{"compound": "Zn-for-Si substitution at the Si-terminated CoSi2(111)/Ta-terminated TaN(0001) (WC-type) CSL interface", "system": "substituting on the most compressed Si site, one solute atom per 0.86 nm², matched at 7:12 surface cells, rotated by 10.9°, TaN strained by -2.2% and -2.2%", "method": "DFT-r2SCAN", "remark": "not checked against measurements; an idealized interface, with no sites tried inside the TaN", "segregation energy relative to a substitutional site in bulk CoSi2 (negative = favorable segregation) [eV]": -0.14}
{"compound": "amorphous In-Ga-Zn oxide (In:Ga:Zn = 1:1:2)", "system": "O atom (bonded to 4 Zn; 3.57 Å from the defect) at an O vacancy with one H 4.3 Å away (charge -1; as H on metal; the missing O was bonded to 2 In and 2 Zn; the metals nearest to the vacant site are In at 1.7 Å, Zn at 1.9 Å, Zn at 2.0 Å, Zn at 2.6 Å and Zn at 3.3 Å)", "method": "HSE06 on r²SCAN geometries", "remark": "such values missed their lab check; a learned potential made the glass; it may ionize in a larger cell; metals trap two of the electrons, and in HSE06 such forms are almost never as stable as charge +1; includes a lasting rearrangement of the glass", "¹⁷O quadrupole coupling C_Q (eQV_zz/h) [MHz]": 3.70}
{"compound": "non-crystalline In-Ga oxide of metal composition In:Ga = 1:1", "system": "O atom (bonded to 1 In and 2 Ga; 3.96 Å from the defect) at an O vacancy (charge +2; the missing O was bonded to 3 In and 1 Ga; nearest metals In at 2.1 Å, Ga at 2.2 Å, In at 2.3 Å, In at 2.6 Å and Ga at 3.4 Å)", "method": "DFT-r2SCAN", "remark": "not checked against measurements; a learned potential made the glass; without the cell's charged background, about 0.2 eV higher per unit of positive charge; with the core hole its sign may differ", "O 1s XPS binding energy shift (initial-state approximation) referenced to the mean of all O sites in the defect-free film [eV]": 0.36, "O 1s binding energy shift in the initial-state approximation, relative to the same atom without the defect [eV]": 0.35}
{"compound": "amorphous SiO2 with an areal OH density of 4.1 groups/nm²", "system": "reaction O-H* + SiH(NMe2)3 → O-SiH(NMe2)2* + HNMe2 (first ligand exchange), 1.45 nm² cell", "method": "RPBE//r²SCAN+rVV10", "remark": "r2SCAN+rVV10 missed its lab check on barriers; a higher saddle may lie on the way; a lower path may exist; one patch of a glass that a learned potential made; the saddle covers only a later part of the step; the saddle covers only part of the step", "reverse barrier from the adsorbed products [eV]": 1.01}
{"compound": "WO3", "space_group": "P21/c", "system": "interstitial Pt, with the pure elements as reservoirs", "method": "rev-vdW-DF2 with HSE06 band edges", "remark": "a lower state may be missing; not checked against measurements", "formation energy for E_F in the middle of the band gap [eV]": -0.47, "preferred defect charge q with the electron chemical potential at mid-gap [e]": 4}
{"compound": "rhombohedral perovskite lanthanum aluminum oxide", "system": "Mg–H complex (Mg_Al–H_i), in its lowest form at each charge", "method": "DD-r²SCAN", "remark": "rough, as the host's stress is far from linear; not checked against measurements", "pressure coefficient of the (0/-2) charge transition level with respect to the valence band edge [meV/GPa]": 16, "d(E_C − E_T)/dp, 0/-2 level [meV/GPa]": -24}
{"compound": "hydroxylated α-phase Al2O3 (1-102) bearing 4.1/nm² terminal OH and 4.1/nm² bridging OH", "system": "ordered monolayer of the aminosilane C12H29NSi (O-H* + R-SiMe2(NMe2) → O-SiMe2R* + HNMe2, R = octyl), 2.05 molecules per nm², 1 per cell", "method": "rev-vdW-DF2", "remark": "this kind of calculation missed its lab check; such changes were mostly too negative", "work function change upon coating (vacuum level shift, no band bending) [eV]": 0.20}
{"compound": "non-crystalline In-Zn oxide of metal composition In:Zn = 1:1", "system": "defect-free", "method": "r²SCAN with semicore states", "remark": "such values missed their lab check; a learned potential made the glass", "mean absolute C_Q(¹⁷O), avg. of 7 quenched samples [MHz]": 2.64, "mean absolute C_Q(¹⁷O), min. of 7 quenched samples [MHz]": 2.50, "average magnitude of the ¹⁷O quadrupole coupling constant C_Q, highest of 7 melt-quenched structures [MHz]": 2.87, "1σ sample-to-sample spread in the mean absolute ¹⁷O quadrupolar coupling constant C_Q across 7 quenched samples [MHz]": 0.13, "mean size of the quadrupole coupling C_Q of ⁶⁷Zn, mean over 7 quenched samples [MHz]": 21.8, "minimum mean magnitude of the ⁶⁷Zn nuclear quadrupole coupling constant C_Q over 7 quenched samples [MHz]": 19.6}